First-principles data

| compound | space group | measured | functional | result |
|---|---|---|---|---|
| rubidium copper oxide Rb2Cu2O3 | Ima2, orthorhombic | - | r2SCAN+U | density 3.72 g cm⁻³; total density of states (TDOS) at EF 0.282 per eV per atom |
| Na3Sc4NbO6N2 | R-3m, rhombohedral | - | r2SCAN+rVV10 | density 4.27 g cm⁻³; ΔE vs. competing phases 40 meV per atom; cohesive energy (E_coh) 6.18 eV atom⁻¹; total density of states (TDOS) at EF 0.08 per eV per atom |
| Li2Ti4C5 | P-3m1 | - | DFT (PBEsol) | density 4.07 g cm⁻³; ΔE vs. competing phases 279 meV per atom; total density of states (TDOS) at EF 0.55 per eV per atom |
| barium copper germanide BaCuGe | P63/mmc, hexagonal | - | DFT (PBEsol) | density 6.05 g cm⁻³; ΔE vs. competing phases 76 meV per atom; total density of states (TDOS) at EF 0.77 per eV per atom |
| cesium dysprosium cadmium telluride CsDyCdTe3 | Cmcm, orthorhombic | density 5.956 g/cm³ (orthorhombic, calculated from X-ray cell) | r2SCAN+rVV10 | density 5.95 g cm⁻³; ΔE vs. competing phases -21 meV per atom |
| gadolinium metaborate | R3c, rhombohedral | - | r2SCAN meta-GGA | density 4.20 g cm⁻³; cohesive energy (E_coh) 6.83 eV atom⁻¹ |
| TlGe2PTe4 | R3m, rhombohedral | - | r2SCAN meta-GGA | density 6.42 g cm⁻³; ΔE vs. competing phases 122 meV per atom; cohesive energy (E_coh) 2.79 eV atom⁻¹ |
| Zn2Te3I4 | P-3m1, trigonal | - | r2SCAN+D4 | density 5.63 g cm⁻³; ΔE vs. competing phases 116 meV per atom |
| Li2Cu6Ti3GeO12 | P-1 | - | r2SCAN+U | density 5.06 g cm⁻³; ΔE vs. competing phases 6 meV per atom |
| Al5Ge3 | Cmcm | - | r2SCAN meta-GGA | density 3.87 g cm⁻³; ΔE vs. competing phases 91 meV per atom; cohesive energy (E_coh) 3.61 eV atom⁻¹; total density of states (TDOS) at EF 0.31 per eV per atom |
| RbCrVO3F3 | Pnma, orthorhombic | - | r2SCAN+U | density 3.88 g cm⁻³; ΔE vs. competing phases 9 meV per atom |
| scandium aluminum nitride Sc3AlN2 | P63/mmc, hexagonal | - | r2SCAN meta-GGA | density 3.62 g cm⁻³; ΔE vs. competing phases 59 meV per atom; cohesive energy (E_coh) 5.78 eV atom⁻¹; total density of states (TDOS) at EF 0.35 per eV per atom |